At the DFT-r2SCAN level, a (0001) slab of PbCuHo (P6_3mc) (terminated by half a layer of Ho over Pb) shows an electron work function of 2.8 eV.